Computed values

According to r2SCAN+rVV10, PrHSe2O6 (Pca2_1) has an electrons per atom (filled shells, Pr 5d) of 1.1, a band centre from the valence band top (filled shells, Pr 5d) of -3.20 eV, an electrons per atom (filled shells, H 1s) of 0.3, a band centre from the valence band top (filled shells, H 1s) of -7.28 eV, an electrons per atom (filled shells, Se 4p) of 2.1 and a band centre from the valence band top (filled shells, Se 4p) of -4.77 eV.
At the r²SCAN level, AlGd2Ge6 (C2/m) shows an electrons per atom (filled shells, Ge 4s) of 1.3, a band centre from the Fermi level (filled shells, Ge 4s) of -8.98 eV, an electrons per atom (filled shells, Ge 4p) of 2.7 and a band centre from the Fermi level (filled shells, Ge 4p) of -3.62 eV.
At the r²SCAN level, CuSmSrS3 (Pnma) shows an electrons per atom (filled shells, Sm 5d) of 1.9, an electrons per atom (filled shells, Cu 3d) of 9.7, a band centre from the valence band top (filled shells, Cu 3d) of -1.78 eV, an electrons per atom (filled shells, S 3p) of 5.0 and a band centre from the valence band top (filled shells, S 3p) of -2.80 eV.
According to r2SCAN+rVV10, MnCl6F2 (C2/m) has an electrons per atom (filled shells, Mn 3d) of 4.9, a band centre from the Fermi level (filled shells, Mn 3d) of -3.13 eV, an electrons per atom (filled shells, Cl 3p) of 4.9, a band centre from the Fermi level (filled shells, Cl 3p) of -2.63 eV, an electrons per atom (filled shells, F 2p) of 5.6 and a band centre from the Fermi level (filled shells, F 2p) of -4.19 eV.
At the r²SCAN level, Y5Tl3 (P63/mcm) shows an electrons per atom (filled shells, Y 4d) of 1.9, a band centre from the Fermi level (filled shells, Y 4d) of -1.22 eV, an electrons per atom (filled shells, Tl 6s) of 1.3, a band centre from the Fermi level (filled shells, Tl 6s) of -6.65 eV, an electrons per atom (filled shells, Tl 6p) of 2.6 and a band centre from the Fermi level (filled shells, Tl 6p) of -1.28 eV.
At the r2SCAN+U level, MnLaO4 (I4_1/amd) shows an electrons per atom (filled shells, La 5d) of 1.1, a band centre from the valence band top (filled shells, La 5d) of -3.51 eV, an electrons per atom (filled shells, La 4f) of 0.2, a band centre from the valence band top (filled shells, La 4f) of -2.54 eV, an electrons per atom (filled shells, Mn 3d) of 4.8 and a band centre from the valence band top (filled shells, Mn 3d) of -4.37 eV.
According to r2SCAN+U+rVV10, C10H28Co2N2O18 (P-1) has an electrons per atom (filled shells, N 2p) of 2.3, a band centre from the valence band top (filled shells, N 2p) of -7.32 eV, an electrons per atom (filled shells, H 1s) of 0.5, a band centre from the valence band top (filled shells, H 1s) of -6.61 eV, an electrons per atom (filled shells, Co 3d) of 7.2 and a band centre from the valence band top (filled shells, Co 3d) of -1.99 eV.
At the r2SCAN+rVV10 level, C9H10ClNO (P-1) shows an electrons per atom (filled shells, N 2p) of 3.4, a band centre from the valence band top (filled shells, N 2p) of -6.22 eV, an electrons per atom (filled shells, Cl 3p) of 5.1 and a band centre from the valence band top (filled shells, Cl 3p) of -3.70 eV.
According to r2SCAN+rVV10, HgHfS2 (P3m1) has an electrons per atom (filled shells, Hg 5d) of 10, a band centre from the valence band top (filled shells, Hg 5d) of -5.26 eV, an electrons per atom (filled shells, Hf 5d) of 2.6, an electrons per atom (filled shells, S 3p) of 4.6 and a band centre from the valence band top (filled shells, S 3p) of -3.67 eV.
At the r²SCAN level, BiY3O6 (Cmc2_1) shows an electrons per atom (filled shells, Y 4d) of 1.2, a band centre from the valence band top (filled shells, Y 4d) of -3.23 eV, an electrons per atom (filled shells, Bi 6s) of 1.7, a band centre from the valence band top (filled shells, Bi 6s) of -8.49 eV, an electrons per atom (filled shells, Bi 6p) of 1.4 and a band centre from the valence band top (filled shells, Bi 6p) of -4.23 eV.
According to r2SCAN+rVV10, Y6Au2TeSe3 (C2/m) has an electrons per atom (filled shells, Te 5p) of 4.5, a band centre from the Fermi level (filled shells, Te 5p) of -4.30 eV, an electrons per atom (filled shells, Se 4p) of 4.6 and a band centre from the Fermi level (filled shells, Se 4p) of -4.73 eV.
At the r²SCAN level, TmAuSn (F-43m) shows an electrons per atom (filled shells, Sn 5p) of 3.1 and a band centre from the valence band top (filled shells, Sn 5p) of -2.87 eV.